Computed values

Formula & Case & Theory & Remark & Result \\
\hline
anatase TiO2 & Cu_{Ti} center, charge -2, spin 1/2, about C2v symmetry, nucleus: Cu with 6 O at 1.95 to 2.32 Å, part of the defect and with the most spin & PBEsol on HSE06 geometries & transition-metal guests' couplings missed their lab check; much of the isotropic part may be the PAW potential's error; the orbital term is left out, and may be large & ⁶³Cu isotropic hyperfine constant -184 MHz \\
unimolecular decomposition of WOCl(g) to WCl(g) and O(g) & - & B2GP-PLYP-D3(BJ)//ωB97X-D3(BJ) & not checked against measurements & bond strength (BDE, 0 K) 7.78 eV \\
interstitial O in amorphous In-Ga oxide (In:Ga = 3:1) & at a site where it rests at charge 0 as a peroxide ion, with O bonded to In at 2.12 Å, In at 2.24 Å, and O bonded to In at 2.20 Å, In at 2.28 Å & HSE & a learned potential made the glass; not checked against measurements, and a related check on crystals missed; the RPA puts such levels lower in energy; one site in one model & E_CBM - E(2-/0) 0.48 eV \\
single O vacancy near where noncrystalline Al2O3 meets the (11-20) face of ZnO & 3.8 Å into the ZnO from interface 1, total charge +1, reaction: H in the O vacancy → the vacancy + H on a nearby anion & HSE06 + transition-state theory with a kT/h prefactor & one path at one site in one model; the products have a lower arrangement; not checked against measurements & log10 of the ZPE-corrected reverse rate constant in s⁻¹ at 125 °C -0.6; log10 of the ZPE-corrected reverse rate constant in s⁻¹ at 400 °C 5.2 \\
atomic H adsorbed on α-cristobalite SiO2(101) with 4.9 Si-H per nm² & coverage 0.61 per nm² & r2SCAN+rVV10 & not checked against measurements; at best metastable, as a reacted form is lower in r2SCAN+rVV10 & energy of adsorption, negative when adsorption is favorable -0.08 eV; ΔE_ads relative to ½ H2(g) 2.26 eV \\
gas-phase reaction In(NMe2)(OH)2 → In(NMe2)(OH) + OH & - & a collision-limit estimate on ωB97M(2)//PBE0-D3(BJ) & not checked against measurements & log10 of an upper bound on the high-pressure rate constant in s⁻¹ at 200 °C -21.4; log10 of an upper bound on the high-pressure rate constant in s⁻¹ at 300 °C -14.4; log10 of an upper bound on the high-pressure rate constant in s⁻¹ at 400 °C -9.6 \\
ScF3(100) at its sixfold site & reaction Sc(CH3)2* + F* + CH4(g) → Sc(CH3)3* + HF(g) at a top Sc atom (originally bonded to 6 F), 1.62 nm² cell & rev-vdW-DF2//r2SCAN+rVV10 & not checked against measurements & reaction energy of the ligand uptake step 3.01 eV \\
the reaction MoOCl4* + B* → MoOCl3* + BCl* on Mo(110) & - & harmonic transition-state theory on rev-vdW-DF2 & this method missed its lab check on barriers; the barrier may be far too high, as the path may not begin at the reactant's lowest pose & log10 of the forward rate constant in s⁻¹ at 200 °C, per site at unit coverages 5.1; log10 of the forward rate constant in s⁻¹ at 300 °C, per site at unit coverages 6.5; log10 of the forward rate constant in s⁻¹ at 400 °C, per site at unit coverages 7.4; base-10 logarithm of the per-site reverse rate constant in s⁻¹ at 300 °C and unit coverages 2.8 \\
Si–Sn bond oxidation by peracetic acid in water (Si(OH)3–SnH3 cluster model of SiGeSn) & stepwise oxidative pathway, 1 M etchant, 3 added explicit waters & ωB97M-V/C-PCM//B3LYP-D4 & this method missed its lab check & Gibbs free energy change from the separated reactants to the product complex at 25 °C -447.3 kJ/mol \\
the second transition state in the aqueous cleavage of the Si-N bond of Si(OSiH3)2(NH2)-NHSiH3 (a cluster model of silicon oxynitride) by OH⁻ & 3 further explicit waters, etchant at 1 mol/L, associative path; at this point: H transfer & ωB97M-V/SMD//B3LYP-D4 & - & WBI of the Si–N bond to the leaving group 0.48; intrinsic atomic orbital (IAO) charge on the Si center 1.77 e; IAO atomic charge on the departing N atom -1.05 e \\
amorphous InGaZnO4 of low density (5.24 g/cm³) & O atom (neighbours Ga at 1.85 Å (which has 4 O), Ga at 1.90 Å (5 O), In at 2.09 Å (3 O); 3.79 Å from the defect) at an O vacancy holding one H (charge -1; as H on metal; the missing O was bonded to 2 In and 2 Zn; nearest metals In at 1.5 Å, In at 2.1 Å, Zn at 2.5 Å, Zn at 2.6 Å and Ga at 3.9 Å) & r²SCAN & not checked against measurements; a learned potential made the glass; metals trap two of the electrons, and in HSE06 such forms are almost never as stable as charge +1; without the cell's charged background, about 0.2 eV higher per unit of positive charge; with the core hole its sign may differ & O 1s XPS binding energy shift (initial-state approximation) referenced to the mean of all O sites in the defect-free film -0.42 eV; initial-state ΔBE(O 1s) vs. the same atom without the defect -1.54 eV \\
reaction Cu(hfac)* + O* → Cu* + CF3C(O)2CHC(CF3)O* on Cu(111) & hfac: hexafluoroacetylacetonate & harmonic transition-state theory on r2SCAN+rVV10//rev-vdW-DF2 & the same calculation in rev-vdW-DF2 missed its lab check on barriers; the saddle is only one stage's, and another may be higher; DFT didn't follow the whole path & log10 of the forward rate constant in s⁻¹ at 200 °C, per site at unit coverages 7.2; log10 of the forward rate constant in s⁻¹ at 300 °C, per site at unit coverages 7.9; log10 of the forward rate constant in s⁻¹ at 400 °C, per site at unit coverages 8.5; base-10 logarithm of the per-site reverse rate constant in s⁻¹ at 300 °C and unit coverages 11.7 \\
monoclinic Ga2O3 & Pt_{Ga} center, energetically preferred configuration in each charge state & r²SCAN & not checked against measurements & relaxation volume in charge state +1 with the Fermi level at the valence band maximum 2.9 Å^3; V_rel (q = +1, E_F = CBM) 10.2 Å^3; formation energy shift per percent of tensile biaxial (001) strain, q = +1, at E_F = E_V -49 meV/%; strain derivative of the defect formation energy under uniaxial tension along [100], charge state +1, Fermi level at the VBM 4 meV/% \\
gas-phase ion-pair dissociation e⁻ + TiF2Cl → TiF2⁺ + Cl⁻ + e⁻ & - & CCSD(T)//ωB97X-D3(BJ) & not checked against measurements & 0 K thermochemical threshold energy 9.24 eV \\
clean monoclinic HfO2(001) surface & F atom (bonded to 2 Hf of the surface) of reacted WF6 (split into F5OW (with O from the slab, on Hf) and F (on Hf)), surface coverage 0.95 nm⁻² & HSE06 ΔSCF on r2SCAN+rVV10 geometries & not checked against measurements; the surface is metastable, as it has a lower form; other products may be lower & ΔBE(F 1s) vs. F bonded to W in WF6(g) -2.55 eV \\
amorphous In-Ga-O with In:Ga = 1:1 & H atom (neighbours In at 1.77 Å (which has 4 O); nearest O at 2.58 and 2.85 Å) at interstitial H (charge -1; as H on metal; nearest metals In at 1.8 Å, Ga at 2.7 Å, In at 2.8 Å, Ga at 2.9 Å and Ga at 3.1 Å) & HSE06 on r2SCAN geometries & such values missed their lab check, which had only other elements; a learned potential made the glass; usually not the lowest form at this charge & C_Q (e²qQ/h) of ²H 0.053 MHz; electric-field-gradient (EFG) asymmetry η 0.05 \\
electron-impact ion-pair formation from gas-phase AlCl3(PH3) producing AlCl3⁻ and PH3⁺ & - & PBE0-D3(BJ)//ωB97X-D3(BJ) & not checked against measurements & 0 K thermochemical threshold energy 9.14 eV \\
the gas-phase reaction CoI(CO)4 → CoI(CO)3 + CO & - & a collision-limit estimate on ωB97M-V//PBE0-D3(BJ) & not checked against measurements; unsure, as CCSD(T) disagrees; a ground state's spin is unsure; at the collision or kT/h limit & log10 of an upper bound on the high-pressure rate constant in s⁻¹ at 200 °C 13.0; log10 of an upper bound on the high-pressure rate constant in s⁻¹ at 300 °C 13.1; log10 of an upper bound on the high-pressure rate constant in s⁻¹ at 400 °C 13.1 \\
dissociative electron ionisation of an isolated SnCl3I molecule into SnCl3⁺, atomic iodine and 2 outgoing electrons & - & r2SCAN-D4//ωB97X-D3(BJ) & not checked against measurements & 0 K thermochemical threshold energy 11.11 eV \\
clean (110) surface of tungsten & surface W atom (bonded to 10 W, and to O and C of the adsorbate; 0.1 Å above the adsorbate-free surface's top heavy atom; one of 2 alike) beside reacted Mo(CO)6 (split into C5MoO5 (on W) and CO (on W)), surface coverage 0.88 nm⁻² & PBEsol ΔSCF on r2SCAN+rVV10 geometries & its lab check passed, but had no case like this; other products may be lower & W 4f7/2 XPS peak position on a Fermi-referenced binding-energy scale calibrated with one measured line 31.56 eV; XPS chemical shift of W 4f7/2 from the substrate component 0.17 eV \\
the gas-phase reaction CrO2Et2 → CrO2HEt + C2H4 & - & PBE0-D3(BJ) & not checked against measurements & ΔH_rxn at 298 K 135.2 kJ/mol; molar reaction entropy Δ_rS_m at 298 K and 1 bar 145 J/(mol K) \\
clean (111) surface of iridium & Cl atom (in C2H6ClSi; bonded to Si, and to Ir of the surface) of reacted SiMe2Cl2 (split into C2H6ClSi (on Ir) and Cl (on Ir)), surface coverage 0.98 nm⁻² & r2SCAN on r2SCAN+rVV10 geometries & other products may be lower & Bader charge on Cl in the ground state -0.62 e; net Bader charge of the core-ionized chlorine atom, core-hole charge included -0.06 e; gain in QTAIM electron population of the adsorbate due to the core hole (exaggerates the charge transfer) 0.66 \\
substitutional O2 on the Se site in freestanding single-layer 1T-ZrSe2 & - & dielectric-dependent range-separated hybrid r2SCAN & - & most positive stable charge state 0.00 e; minimum stable defect charge q_min -2 e \\
SiICH3 adsorbed on Si-terminated TaSi2(10-12) & - & r2SCAN+rVV10//rev-vdW-DF2 & the same calculation in rev-vdW-DF2 missed its lab check; some starts fell apart, so it may be short-lived & formation energy referenced to gas-phase CH4, SiH4, HI and H2 -1.22 eV \\
amorphous Si3N4 with 4.3 NH2 and 4.3 NH per nm² & dicarbonyl(cyclopentadienyl)(ethyl)ruthenium adsorbed on a full inhibitor layer of acetic acid (bound by AcOH + NH2* → C2H3O2* + NH3; 4.3 per nm²), 1.16 nm² cell, gas at 10 Pa & transition-state theory on optB88-vdW//r2SCAN+rVV10 & not checked against measurements; one patch of a glass that a learned potential made; the slab has a lower form; with estimated vibrations & log10 of the equilibrium fractional coverage by the intact molecule at 250 °C, ignoring reactions -4.9 \\
pristine TiN(100) & surface Ti atom (bonded to 5 N; 0.2 Å below the surface's top heavy atom; one of 13 alike) & r2SCAN on r2SCAN+rVV10 geometries & - & Bader charge on Ti in the ground state 1.81 e; net Bader charge of the core-ionized titanium atom, core-hole charge included 1.44 e \\
Si–O bond-breaking reaction of the HF2⁻ anion with the gallium silicate cluster Si(OH)3-OGa(OH)2(H2O) in water & 3 additional explicit water molecules, 1 M etchant, associative mechanism & ωB97M-V/C-PCM//B3LYP-D4 & this method missed its lab check; includes the metal's uptake of water; the metal may hold too few waters; forms with a further bridge, which can be much lower, were left out & relative Gibbs energy of the pre-reactive complex (25 °C, separated reactants as zero) -8.9 kJ/mol; Gibbs free energy of the first intermediate (adduct) relative to the separated reactants at 25 °C 24.5 kJ/mol; G(TS2, 2 H transfers) − G(separated reactants) at 25 °C 27.5 kJ/mol; Gibbs free energy of the second intermediate (adduct) relative to the separated reactants at 25 °C 1.6 kJ/mol; Gibbs free energy change from the isolated reactants to transition state 3 (silicon–oxygen bond scission) at 25 °C 9.6 kJ/mol; Gibbs free energy change from the separated reactants to the product complex at 25 °C -19.7 kJ/mol \\
gas-phase reaction AuCl(NH3) → AuCl + NH3 & - & ωB97M-V//PBE0-D3(BJ) & this method missed its lab check & enthalpy of bond dissociation at 298 K 182.2 kJ/mol; Gibbs free energy of reaction at 298 K and 1 bar 139 kJ/mol; Gibbs free energy of reaction at 500 K and 1 bar 110 kJ/mol; Gibbs free energy of reaction at 700 K and 1 bar 81 kJ/mol \\
a-InGaZnO (In:Ga:Zn = 4:2:3) & O atom (bonded to 2 In and 1 Ga; 2.32 Å from the defect) at interstitial H (charge -1; as H on metal; nearest metals In at 1.8 Å, In at 2.0 Å, Ga at 2.1 Å, In at 2.6 Å and In at 3.5 Å) & r²SCAN & not checked against measurements; a learned potential made the glass; usually not the lowest form at this charge; without the cell's charged background, about 0.2 eV higher per unit of positive charge; with the core hole its sign may differ & O 1s XPS binding energy shift (initial-state approximation) referenced to the mean of all O sites in the defect-free film -0.17 eV; initial-state ΔBE(O 1s) vs. the same atom without the defect -0.43 eV \\
polar orthorhombic (Pca21) Hf0.5Zr0.5O2 with Mg on 6.25% of the cation sites and compensating vacancies on 3.12% of the O sites & mechanically free, single Hf15Zr15Mg2O62 SQS, monodomain, long axis as 1, polarization as 3, sign of P taken from the fluorite reference & HSE & not checked against measurements & piezoelectric coefficient d33 -0.6 pm/V; piezoelectric coefficient d31 -2.1 pm/V; piezoelectric coefficient d32 -1.9 pm/V; piezoelectric coefficient d15 -1.0 pm/V; piezoelectric coefficient d24 7.6 pm/V; film piezoelectric modulus d33,f under substrate clamping, along c -1.74 pm/V \\
the reaction Pt(acac)2(g) + 1/2 Si2H6(g) → PtSi(s) + 2 CH3C(O)CHCCH2(g) + 1/2 H2(g) + 2 H2O(g) & acac: acetylacetonate & ωB97M-V with measured sublimation enthalpies and rev-vdW-DF2's formation energy of the solid & this method missed its lab check & ΔH_r at 298 K -0.06 eV \\
gas-phase ion-pair formation e⁻ + InMe2(hfac) → InMe(hfac)⁺ + CH3⁻ + e⁻ & hfac: hexafluoroacetylacetonato & r2SCAN-D4//ωB97X-D3(BJ) & not checked against measurements & 0 K thermochemical threshold energy 9.43 eV \\